DFT results

intermetallic Sm₄Mg₃Al (No. 166), (0001) surface by r2SCAN => E_surf 1.08 J/m2
L21 Pd₂MnSn, (331) surface by r2SCAN => E_surf 1.20 J/m2
Ba3Lu4O9 (R3), (10-17) surface by r2SCAN+rVV10 => E_surf 1.30 J/m2
GaAlO₃ (gallium aluminum oxide) (No. 155), (101̄4) surface by r2SCAN+rVV10 => E_surf 1.94 J/m2
Cu16Hg7OsSi8Te24S8 (Cm), (11-1) surface by r2SCAN+rVV10 => E_surf 0.51 J/m2
Heusler Co₂NbAl, (211) surface by r2SCAN => E_surf 2.95 J/m2
Ti3IrO (Cmcm), (010) surface by r2SCAN => E_surf 2.00 J/m2
orthorhombic ZnGeN₂, (120) surface by r2SCAN+rVV10 => E_surf 2.08 J/m2